Computed values

Task: estimate the GGA-PBEsol result for MnNi3 (space group #139) (remark: not the ground state).
Answer: a-axis length 3.496 Å, c-axis lattice parameter 7.015 Å, ρ 8.950 g/cc, average nearest-neighbour interatomic distance 2.472 Å and min. internuclear distance 2.472 Å

Q: What does r²SCAN give for F on the O site (next to 1 Ti and 2 V) in TiVO4 (space group #109) (site fraction 1/24)?
A: The a-axis length is 6.458 Å, the c-axis lattice parameter is 5.886 Å, the average nearest-neighbor distance at the 3-coordinate dopant site is 2.136 Å and the ΔV_atom/V_atom is 0.979 %.

Q: What does r²SCAN give for O on the N site (site 3 of 3) in Ti8Al2CN5 (space group #164) (20% O-doped)?
A: The a-axis length is 2.995 Å, the c-axis lattice parameter is 23.50 Å, the average nearest-neighbor distance at the 6-coordinate dopant site is 2.201 Å and the ΔV_atom/V_atom is 0.538 %.

Q: What does r²SCAN give for Mg4La2PtCu (space group #38)?
A: The a-axis length is 8.228 Å, the lattice parameter b is 4.400 Å, the c-axis lattice parameter is 10.35 Å, the ρ is 5.615 g/cc, the average nearest-neighbour interatomic distance is 2.829 Å and the min. internuclear distance is 2.777 Å.

Q: What does r²SCAN give for Ni on the Au site in CuAuO2 (space group #98) (site fraction 1/8)?
A: The a-axis length is 4.347 Å, the c-axis lattice parameter is 10.55 Å, the average nearest-neighbor distance at the 4-coordinate dopant site is 1.885 Å and the ΔV_atom/V_atom is -2.537 %.

Q: What does HSE give for Zn on the Au site in Fr4AuBr3 (space group #65) (site fraction 1/4)?
A: The a-axis length is 10.65 Å, the lattice parameter b is 15.02 Å, the c-axis lattice parameter is 5.358 Å, the average nearest-neighbor distance at the 6-coordinate dopant site is 3.931 Å and the ΔV_atom/V_atom is 1.090 %.

Task: estimate the r²SCAN result for Au on the Cu site in stannite-type Cu2ZnSnSe4 (site fraction 1/8).
Answer: a-axis length 5.718 Å, c-axis lattice parameter 11.48 Å, average nearest-neighbor distance at the 4-coordinate dopant site 2.577 Å and ΔV_atom/V_atom 1.500 %

Q: What does r²SCAN give for Nb4InC2Se (space group #187)?
A: The a-axis length is 3.276 Å and the c-axis lattice parameter is 13.17 Å.

Q: What does r²SCAN give for NbRh (space group #10)?
A: The a-axis length is 4.868 Å, the lattice parameter b is 2.837 Å and the c-axis lattice parameter is 7.021 Å.

Q: What does r²SCAN give for Pt on the Au site in TiAu2Al (space group #225) (site fraction 1/16)?
A: The a-axis length is 6.402 Å, the average nearest-neighbor distance at the 8-coordinate dopant site is 2.702 Å and the ΔV_atom/V_atom is -0.461 %.

Task: estimate the r2SCAN+D3(BJ) result for P on the Se site (site 7 of 9) in ordered HfS0.2Se1.8 (space group #1) (site fraction 1/18).
Answer: a-axis length 3.715 Å, lattice parameter b 6.137 Å, c-axis lattice parameter 16.21 Å, average nearest-neighbor distance at the 3-coordinate dopant site 2.523 Å and ΔV_atom/V_atom -1.537 %

Task: estimate the r²SCAN result for Al on the Sn site in Zr5Sn3 (space group #193) (site fraction 1/12).
Answer: a-axis length 8.497 Å, c-axis lattice parameter 5.797 Å, average nearest-neighbor distance at the 11-coordinate dopant site 3.045 Å and ΔV_atom/V_atom -0.627 %